{"formula": "dissociation of adsorbed SiH₃Cl into adsorbed SiH₂Cl and H on the Si/Ti-terminated Ti₅Si₃(0001) surface", "xc": "RPBE//rev-vdW-DF2", "remark": "not checked against measurements; the program warned about an electronic state", "surface reaction energy ΔE, each adsorbate in its own cell [eV]": -0.99}
{"formula": "rutile SnO₂", "case": "Sb-vacancy pair (Sb_Sn–Va_Sn), charge -2, spin 1/2, about C1 symmetry, nucleus: Sn with 6 O at 2.04 to 2.09 Å, 3.98 Å from the atom with the most spin", "xc": "PBEsol on HSE06 geometries", "remark": "not fully relaxed", "net spin within the atom's Voronoi cell [electrons]": -0.001}
{"formula": "ZB GaAs", "case": "diffusion of interstitial Br, path: the lowest for long-range travel, charge +1", "xc": "DFT (r2SCAN)", "activation energy for migration [eV]": 1.09}
{"formula": "the reaction Mo(CH2CHCH2)Cp(CO)2* → Mo(CH2CHCH2)(CO)2* + (Cp)* on Mo(321) precovered with 10.8 O per nm²", "case": "1.67 nm² cell", "xc": "harmonic transition-state theory on rev-vdW-DF2", "remark": "this method missed its lab check on clean surfaces' barriers; an adsorbed state may be short-lived; it may split as it lands; the barrier may be far too high, as the path may not begin at the reactant's lowest pose; the layer rearranges into a higher form than its reference, and a lower one may exist; the path may rise further; only an estimate, as no saddle converged; may be too fast, as any rise to the separated fragments isn't counted", "log10 of the forward rate coefficient in s⁻¹ at 200 °C": -0.9, "log10 of the forward rate coefficient in s⁻¹ at 300 °C": 0.7, "log10 of the forward rate coefficient in s⁻¹ at 400 °C": 1.9}
{"formula": "monoclinic HfO₂", "case": "La-Sn pair (La_Hf–Sn_Hf), lowest formation energy configuration for each q", "xc": "DD-r²SCAN", "remark": "the supercell may bias an open shell's anisotropy; not checked against measurements", "biaxial strain coefficient of the formation energy, (001) plane, tensile strain positive, charge state q = 0 [meV/%]": -206, "∂E_form/∂ε for [100] uniaxial loading with free lateral relaxation, tensile strain positive, charge 0 [meV/%]": -63}
{"formula": "Ti(CH₃)Cl₃ adsorbate on the Si termination of TiSi₂(111) (C54 structure) with an existing hydrogen adlayer of 17.6 atoms nm⁻²", "case": "1.36 nm² surface supercell", "xc": "optB88-vdW//rev-vdW-DF2", "remark": "the same calculation in rev-vdW-DF2 missed its lab check on clean surfaces; the surface itself rearranges; the layer rearranges into a higher form than its reference, and a lower one may exist; it may split as it lands; the layer has a lower arrangement that the search missed; the search may have missed a lower arrangement of the layer; may include a further rebuilding of the surface", "adsorption energy (negative values indicate binding) [eV]": -0.62}
{"formula": "bare Al(111) facet", "case": "reaction Ta(NMe2)5 → Ta(NMe2)4* + NMe2* (dissociative adsorption), surface cell area 1.10 nm²", "xc": "RPBE//r²SCAN+rVV10", "remark": "r2SCAN+rVV10 missed its lab check on barriers; a lower path may exist; the saddle may be that of another motion", "forward reaction barrier from the adsorbed state [eV]": 0.79, "transition state energy with respect to the isolated reactants [eV]": 1.12, "overall reaction barrier, maximum energy rise from any state to a subsequent state [eV]": 1.12}
{"formula": "monoclinic ZrO₂", "case": "Cl-Mg pair (Cl_O–Mg_Zr), q = 0, S = 1/2, 3-fold coordinated O site with a mean Zr–O distance of 2.09 Å, approximate C1 symmetry", "xc": "PBEsol on HSE06 geometries", "remark": "this charge is never the stable one", "sum of Cl atomic spin populations [electrons]": 0.13, "sum of Mg atomic spin populations [electrons]": 0.00, "sum of O atomic spin populations [electrons]": 0.89, "sum of Zr atomic spin populations [electrons]": -0.02}